Formula  Symmetry  Case  Functional  Remark  Substitution energy [eV]
BaZn₂Ga₆  P4/mmm  Al substituting for Ga (10-fold site), on 1 of 24 sublattice sites  PET-OMAD-S (machine-learned potential)  -  -0.05
B2 MnPd  Pm3̄m  Co substituting for Pd, on 1 of 16 sublattice sites  DFT-r2SCAN  doubtful  1.25